Calculated properties

DFT-r2SCAN predicts that S diffusion along the coincidence interface between Cu (111) and the O-terminated (0001) face of α-quartz SiO2 (4:1 supercell match, relative rotation 0°, with the strain (2.8% and 2.8%) applied to SiO2) (remark: this method missed its lab check; an idealized interface) has a migration barrier of the pair of substitutional S and a vacancy on Cu sites (along [-101]) of 1.13 eV and a migration barrier of the pair of substitutional S and a vacancy on Cu sites (along [1-21]) of 1.13 eV.